Computed values

Calculations on substitutional Li on the In site (LiIn) in InP (net spin moment: 1 μB for charge -1, 0 μB for charge -2) with HISS (remark: such values missed their lab check) yield an effective phonon energy (charge -1, along the -1/-2 configuration coordinate) of 14 meV, a relaxation energy (charge -2, from the geometry of charge -1) of 0.54 eV, a Huang Rhys factor (charge -2, from the geometry of charge -1) of 26, an effective phonon energy (charge -2, along the -1/-2 configuration coordinate) of 20 meV and an emission width at 0 K (electron capture at charge -1) of 0.23 eV.

Calculations on substitutional Al on the Si site (AlSi) in HfSiO₄ (I4₁/amd) (net spin moment: 2 μB for charge +1, 1 μB for charge 0) with DD-r2SCAN (remark: the same atoms are lower as another defect; such values missed their lab check) yield an effective phonon energy (charge +1, along the +1/0 configuration coordinate) of 29 meV, a relaxation energy (charge 0, from the geometry of charge +1) of 1.30 eV, a Huang Rhys factor (charge 0, from the geometry of charge +1) of 33 and an effective phonon energy (charge 0, along the +1/0 configuration coordinate) of 33 meV.

With HSE06, we obtain for Co on Al's site in zinc-blende AlAs (F-43m) (net spin 2 μB at charge 0 and 3 μB at charge -1) (remark: such values missed their lab check) an effective phonon energy (charge 0, along the 0/-1 configuration coordinate) of 17 meV, a relaxation energy (charge -1, from the geometry of charge 0) of 0.12 eV, a Huang Rhys factor (charge -1, from the geometry of charge 0) of 5.5, an effective phonon energy (charge -1, along the 0/-1 configuration coordinate) of 20 meV and an emission width at 0 K (electron capture at charge 0) of 0.14 eV.

With r²SCAN, we obtain for an oxygen divacancy (VO–VO) in ZnO (net spin moment: 1 μB for charge +3, 0 μB for charge +2) (remark: one charge is never the lowest (negative U); the pair isn't bound at some charges; one charge would lose its carrier to a band; such values missed their lab check) an effective phonon energy (charge +3, along the +3/+2 configuration coordinate) of 11 meV, a relaxation energy (charge +2, from the geometry of charge +3) of 0.95 eV, a Huang Rhys factor (charge +2, from the geometry of charge +3) of 44, an effective phonon energy (charge +2, along the +3/+2 configuration coordinate) of 18 meV and an emission width at 0 K (electron capture at charge +3) of 0.35 eV.

Calculations on Ga-site Tc in IGZO (P2/m) (ordered cations, spin moment of 1 μB in the +3 charge state and 2 μB in the +2 charge state) with r²SCAN (remark: one charge would lose its carrier to a band; such values missed their lab check) yield an effective phonon energy (charge +3, along the +3/+2 configuration coordinate) of 32 meV, a relaxation energy (charge +2, from the geometry of charge +3) of 0.79 eV, a Huang Rhys factor (charge +2, from the geometry of charge +3) of 19, an effective phonon energy (charge +2, along the +3/+2 configuration coordinate) of 34 meV and an emission width at 0 K (electron capture at charge +3) of 0.46 eV.

With DD-r2SCAN, we obtain for S on Ge's site in diamond-cubic Ge (Fd-3m) (net spin 1 μB at charge +1 and 0 μB at charge 0) (remark: it has rearranged away from the named sites; one vibration describes it poorly; such values missed their lab check) an effective phonon energy (charge +1, along the +1/0 configuration coordinate) of 16 meV, a Huang Rhys factor (charge 0, from the geometry of charge +1) of 3.8 and an effective phonon energy (charge 0, along the +1/0 configuration coordinate) of 14 meV.

Calculations on substitutional Y on the Si site (YSi) in zincblende Si₀.₅Ge₀.₅ (ordered-alloy cell, N↑ − N↓ equivalent to 0 μB with defect charge +1 and 1 μB with defect charge 0) with HISS (remark: one vibration describes it poorly; such values missed their lab check) yield an effective phonon energy (charge +1, along the +1/0 configuration coordinate) of 9 meV, a Huang Rhys factor (charge 0, from the geometry of charge +1) of 29, an effective phonon energy (charge 0, along the +1/0 configuration coordinate) of 7 meV and an emission width at 0 K (electron capture at charge +1) of 0.04 eV.

With r²SCAN, we obtain for substitutional Ca on the Hf site (CaHf) in baddeleyite-type HfO₂ (total spin moment of 0 μB in the 0 charge state and 1 μB in the -1 charge state, with a metastable structure in the -1 charge state) (remark: one charge is never the lowest (negative U); one vibration describes it poorly; such values missed their lab check) an effective phonon energy (charge 0, along the 0/-1 configuration coordinate) of 58 meV, a Huang Rhys factor (charge -1, from the geometry of charge 0) of 100 and an effective phonon energy (charge -1, along the 0/-1 configuration coordinate) of 40 meV.

Calculations on substitutional B on the Ga site (BGa) in GaN (net spin moment: 1 μB for charge +1, 0 μB for charge 0) with HISS (remark: such values missed their lab check) yield an effective phonon energy (charge +1, along the +1/0 configuration coordinate) of 39 meV, a relaxation energy (charge 0, from the geometry of charge +1) of 1.35 eV, a Huang Rhys factor (charge 0, from the geometry of charge +1) of 24, an effective phonon energy (charge 0, along the +1/0 configuration coordinate) of 55 meV and an emission width at 0 K (electron capture at charge +1) of 0.37 eV.

Calculations on Zn on Si's site in beta-Si3N4 (P63/m) (net spin 2 μB at charge 0 and 1 μB at charge -1) with r²SCAN (remark: such values missed their lab check) yield an effective phonon energy (charge 0, along the 0/-1 configuration coordinate) of 54 meV, a relaxation energy (charge -1, from the geometry of charge 0) of 0.32 eV, a Huang Rhys factor (charge -1, from the geometry of charge 0) of 3.2, an effective phonon energy (charge -1, along the 0/-1 configuration coordinate) of 70 meV and an emission width at 0 K (electron capture at charge 0) of 0.45 eV.

With DD-r2SCAN, we obtain for a substitutional Be dopant (BeSi) in Si (net spin moment: 1 μB for charge -1, 0 μB for charge -2) (remark: such values missed their lab check) an effective phonon energy (charge -1, along the -1/-2 configuration coordinate) of 28 meV, a relaxation energy (charge -2, from the geometry of charge -1) of 0.14 eV, a Huang Rhys factor (charge -2, from the geometry of charge -1) of 3.9, an effective phonon energy (charge -2, along the -1/-2 configuration coordinate) of 36 meV and an emission width at 0 K (electron capture at charge -1) of 0.17 eV.

Calculations on Al on In's site in bixbyite In2O3 (Ia-3) (on the In site with 6 O neighbours at a mean 2.19 Å, net spin 1 μB at charge +1 and 0 μB at charge 0, in a metastable form at charge 0) with r²SCAN (remark: such values missed their lab check) yield an effective phonon energy (charge +1, along the +1/0 configuration coordinate) of 28 meV, a relaxation energy (charge 0, from the geometry of charge +1) of 1.09 eV, a Huang Rhys factor (charge 0, from the geometry of charge +1) of 24 and an effective phonon energy (charge 0, along the +1/0 configuration coordinate) of 42 meV.

Calculations on substitutional Li on the Zr site (LiZr) in monoclinic ZrO₂ (P2₁/c) (net spin moment: 1 μB for charge -2, 0 μB for charge -3) with HSE06 (remark: one charge is never the lowest (negative U); such values missed their lab check) yield an effective phonon energy (charge -2, along the -2/-3 configuration coordinate) of 39 meV, a relaxation energy (charge -3, from the geometry of charge -2) of 1.53 eV, a Huang Rhys factor (charge -3, from the geometry of charge -2) of 31, an effective phonon energy (charge -3, along the -2/-3 configuration coordinate) of 45 meV and an emission width at 0 K (electron capture at charge -2) of 0.63 eV.

Calculations on Cu on Hf's site in HfZrO4 (Pc) (net spin 3 μB at charge +2 and 4 μB at charge +1, in a metastable form at charge +2) with r²SCAN (remark: the same atoms are lower as another defect; may be a broken-symmetry spin state; one charge is never the lowest (negative U); the spin is unsure; one charge would lose its carrier to a band; such values missed their lab check) yield an effective phonon energy (charge +2, along the +2/+1 configuration coordinate) of 18 meV, a relaxation energy (charge +1, from the geometry of charge +2) of 0.51 eV, a Huang Rhys factor (charge +1, from the geometry of charge +2) of 11, an effective phonon energy (charge +1, along the +2/+1 configuration coordinate) of 30 meV and an emission width at 0 K (electron capture at charge +2) of 0.38 eV.

With HSE06, we obtain for substitutional Al on the La site (AlLa) in hexagonal La₂O₃ (net spin moment: 1 μB for charge +1, 0 μB for charge 0) (remark: such values missed their lab check) an effective phonon energy (charge +1, along the +1/0 configuration coordinate) of 22 meV, a relaxation energy (charge 0, from the geometry of charge +1) of 1.18 eV, a Huang Rhys factor (charge 0, from the geometry of charge +1) of 40, an effective phonon energy (charge 0, along the +1/0 configuration coordinate) of 25 meV and an emission width at 0 K (electron capture at charge +1) of 0.47 eV.

Calculations on a vacancy on the Al sublattice (VAl) in α-Al₂O₃ (R3̄c) (total spin moment of 2 μB in the +1 charge state and 3 μB in the 0 charge state, with a metastable structure in the 0 charge state) with r²SCAN (remark: the spin is unsure; a lower electronic state was found; one vibration describes it poorly; one charge would lose its carrier to a band; such values missed their lab check) yield an effective phonon energy (charge +1, along the +1/0 configuration coordinate) of 85 meV, a Huang Rhys factor (charge 0, from the geometry of charge +1) of 83, an effective phonon energy (charge 0, along the +1/0 configuration coordinate) of 49 meV and an emission width at 0 K (electron capture at charge +1) of 1.27 eV.